ZrWGeSi3 (P4mm) | r2SCAN meta-GGA | ρλ along the c-axis: 31.25 10⁻¹⁶ Ω m²
tetragonal Hf$_4$AlP (I422, #97) | r2SCAN meta-GGA | ρλ along the c-axis: 17.77 10⁻¹⁶ Ω m²
hexagonal PtCuAl$_2$ (P-6m2, #187) | r2SCAN meta-GGA | ρλ along the c-axis: 10.03 10⁻¹⁶ Ω m²
tetragonal Mg$_3$Hf$_2$Ru (P4/mmm, #123) | DFT (PBEsol) | ρλ along the c-axis: 23.32 10⁻¹⁶ Ω m²
rhombohedral Au$_2$In$_3$Sn (R3m, #160) | r2SCAN meta-GGA | ρλ along the c-axis: 12.54 10⁻¹⁶ Ω m²
tetragonal Sc$_3$ZrAs$_2$ (P-4m2, #115), cell parameters taken from Sc$_3$ZrSb$_2$ | DFT (PBEsol) | ρλ along the c-axis: 47.97 10⁻¹⁶ Ω m²
hexagonal ordered Zr$_{0.5}$Ti$_{0.5}$ (P-6m2, #187), SL with (m, n) = (1, 1) | DFT (PBEsol) | ρλ along the c-axis: 14.09 10⁻¹⁶ Ω m²
zinc-blende Sn$_{0.5}$Ge$_{0.5}$, biaxially strained by +4.5% in the (001) plane | DFT (PBEsol) | ρλ along the c-axis: 125.0 10⁻¹⁶ Ω m² | ΔE vs. the undeformed cell: 26.40 meV/atom | average in-plane stress (tensile positive): 3.092 GPa
tetragonal ScNbGa (P4/nmm, #129) | r2SCAN meta-GGA | ρλ along the c-axis: 182.3 10⁻¹⁶ Ω m²
rhombohedral Hf$_3$N$_2$ (R3m, #160) | DFT (PBEsol) | ρλ along the c-axis: 13.20 10⁻¹⁶ Ω m²
hexagonal rhodium monoboride (RhB) (P-6m2, #187) | DFT (PBEsol) | ρλ along the c-axis: 24.50 10⁻¹⁶ Ω m²
tetragonal CdSc$_2$InN (P4/mmm, #123) | r2SCAN meta-GGA | ρλ along the c-axis: 23.64 10⁻¹⁶ Ω m²
hexagonal SrPtCu$_4$ (P-6m2, #187) | r2SCAN meta-GGA | ρλ along the c-axis: 17.22 10⁻¹⁶ Ω m²
NiB4 (R-3m) | r2SCAN meta-GGA | ρλ along the c-axis: 8.447 10⁻¹⁶ Ω m²
tetragonal BaMgAgGe$_2$ (I-4m2, #119) | r2SCAN meta-GGA | ρλ along the c-axis: 24.79 10⁻¹⁶ Ω m²
tetragonal Y$_2$RuZn$_2$ (I4/mmm, #139) | DFT (PBEsol) | ρλ along the c-axis: 10.28 10⁻¹⁶ Ω m² | Poisson's ratio (Hill): 0.316 | longitudinal sound speed in the polycrystalline material: 4.331 km s⁻¹ | transverse sound velocity v$_t$ of the polycrystalline aggregate: 2.247 km s⁻¹ | Θ$_D$ (elastic): 278.5 K